{"formula": "gaseous C4H2", "case": "name: butadiyne", "xc": "binary-encounter-Bethe (BEB) theory on G0W0 levels//ωB97X-D3(BJ)", "remark": "not checked against measurements", "electron-impact TICS at 12 eV [Å²]": 0.425, "electron-impact TICS at 15 eV [Å²]": 1.46, "electron-impact TICS at 20 eV [Å²]": 3.18, "electron-impact TICS at 30 eV [Å²]": 5.78, "electron-impact TICS at 50 eV [Å²]": 7.89, "electron-impact TICS at 70 eV [Å²]": 8.30}
{"formula": "gaseous CoCl3", "case": "name: cobalt trichloride", "xc": "binary-encounter-Bethe (BEB) theory on Hartree-Fock orbitals with an ωB97M-V threshold", "remark": "not checked against measurements", "electron-impact TICS at 12 eV [Å²]": 0.00677}